Calculated properties

mBEEF gives the V_Zr^0 defect in cubic ordered Hf0.75Zr0.25C [Pm-3m] (32-atom host supercell, chemical potentials taken from the elemental phases) (remark: doubtful: it includes the strain energy of another functional's geometry) an energy of formation of 9.2 eV.
r2SCAN+rVV10 predicts that a tetragonal ordered In0.25Ga0.75N(100) slab [I-42m] (d_slab = 11.6 Å) has an ionization potential (IP) of 4.5 eV.